Simulation summary

[r²SCAN+rVV10] ZnBrCl [Pmm2]: density = 3.85 g/cm3, E_hull (compound itself excluded from the hull) = 8 meV per atom, cohesive energy (E_coh) = 2.70 eV atom⁻¹
[r²SCAN+U] Mn2OBr2 [I-4m2]: total magnetic moment per atom = 0.00 μB/atom
[r²SCAN] OsNb4N3H2 [P-6m2]: V/N = 10.1 Å³/atom
[r²SCAN] CaLu2Ag2S5 [Cm]: total magnetic moment per atom = 0.00 μB/atom
[r²SCAN+U] Mn2TiRuO6 [P1]: formation energy per atom = -2.18 eV atom⁻¹
[r²SCAN] BaThV2O8 [I-4m2]: calculated band gap = 3.35 eV
[r²SCAN] BeHfF6 [Fm-3m]: density = 4.78 g/cm3, E_hull (compound itself excluded from the hull) = 125 meV per atom, cohesive energy (E_coh) = 5.66 eV atom⁻¹
[r²SCAN+D4] HgBr2 [Cmc21]: total magnetic moment per atom = 0.00 μB/atom
[r²SCAN+rVV10] K2TlVSe4 [I-42m]: total magnetic moment per atom = 0.00 μB/atom
[HSE06+D3] Mg(SO3F)2·2H2O [P-1]: calculated Eg^dir = 8.01 eV, density = 2.28 g/cm3, E_hull (compound itself excluded from the hull) = 32 meV per atom
[r²SCAN] ReFeB [Pnma], NSP calculation: density = 14.25 g/cm3, cohesive energy (E_coh) = 6.23 eV atom⁻¹, DOS(EF) = 0.54 per eV per atom
[r²SCAN+rVV10] ZrTeI [R-3m]: density = 6.13 g/cm3, cohesive energy (E_coh) = 4.30 eV atom⁻¹, DOS(EF) = 0.68 per eV per atom
[PBEsol+DMFT at 600 K with a fixed double counting] Ti4CoC3 [P63/mmc], double counting: fixed, kelvin: 600: minimum of the magnetic-ion character at the VBM and at the CBM (DMFT, 0 if gapless or if the gap is set by a wide band) = 0.0 %
[r²SCAN] U3ZrN4Te2 [P4/mmm]: V/N = 19.2 Å³/atom
[r²SCAN] Gd3MgN [Pm-3m]: density = 7.08 g/cm3, E_hull (compound itself excluded from the hull) = 12 meV per atom, cohesive energy (E_coh) = 4.45 eV atom⁻¹, DOS(EF) = 0.70 per eV per atom
[r²SCAN] Ti2TaC2 [P63/mmc]: density = 8.04 g/cm3, cohesive energy (E_coh) = 7.28 eV atom⁻¹